First-principles data

Compound	Symmetry	Functional	Remark	Theoretical band gap [eV]
BaMgSbF	P4/nmm, tetragonal	DFT-HSE06	-	1.75
LiPuBr6	C2/m, monoclinic	DFT-HSE06	-	1.32
Cs2AuNbS4	Fddd, orthorhombic	r²SCAN+rVV10	-	1.93
CoSI	C2/m	DFT-HSE06	-	1.41
RuRh3	P4/mmm, tetragonal	DFT-r2SCAN	-	0.00
MnUSe3	Cmcm, orthorhombic	DFT-HSE06	-	1.13
Y5Os4Si14	P21/c	DFT-r2SCAN	-	0.00
Rb6MgBr8	Fm-3m	DFT-HSE06	-	5.17
La3PuO4Cl4	Pmm2, orthorhombic	DFT-HSE06	-	3.21
Ca5NbN5	Pbcm, orthorhombic	DFT-HSE06	-	2.52
CsWF6	C2/c, monoclinic	DFT-HSE06	-	2.14
BaHoAgSe2S	Cmcm, orthorhombic	DFT-HSE06	4f levels left out	2.12
SrGa2As2O7	R32, rhombohedral	DFT-HSE06	-	5.38
Rb2CuVSe4	Fddd	DFT-HSE06	-	1.96
Tl3V2F7	I4/mmm	DFT-HSE06	-	1.98
Sc4AuAl3	P4/mmm, tetragonal	DFT-r2SCAN	-	0.00
YGeS	I4/mmm	DFT-HSE06	-	0.00
Rb2Ag2ThTe4	C2/m, monoclinic	DFT-HSE06	-	1.19
C12H6N4	P21/c	DFT-HSE06	-	4.14
V5S8	C2/m, monoclinic	DFT-HSE06	-	1.07
ZnMn5Cl12	C2/m, monoclinic	DFT-HSE06	-	4.58
AuCu3-type HoGa3	-	DFT-r2SCAN	4f levels left out	0.00
rock salt CeAs	-	DFT-HSE06	-	0.00
CoIr3	P4/mmm	DFT-HSE06	-	0.00
YSF	R-3m	DFT-HSE06	-	3.39
AmBrF	P4/nmm	DFT-HSE06	-	2.46
Y6AgS4	Cmcm, orthorhombic	DFT-HSE06	-	0.00
Cs2TeCl	Cmcm, orthorhombic	DFT-HSE06	-	0.00
CsCaBiF6	Imma, orthorhombic	DFT-r2SCAN	-	4.70
CaTa4O8	Cm	DFT-HSE06	-	0.00
CsTlCu2I4	I222	DFT-HSE06	-	3.78
Na4ZnCr3O8	R-3m, rhombohedral	DFT-HSE06	-	0.60